Computed values

FeW3 [Fm-3m] | GGA-PBEsol | min. optical phonon freq. at Γ (imag. as negative): 154.4 cm-1
Ta5Cr2 [C2/m] | GGA-PBEsol | min. optical phonon freq. at Γ (imag. as negative): 84.82 cm-1
Ru3AlCo3 [R3m] | PET-OMat-S (machine-learned potential) (remark: not the ground state) | min. optical phonon freq. at Γ (imag. as negative): 59.85 cm-1
CuFeBi [P4/nmm] | GGA-PBEsol | min. optical phonon freq. at Γ (imag. as negative): 72.13 cm-1